VMnSi [P-62m]; DFT (r2SCAN); cell volume per atom 12.8 Å3/atom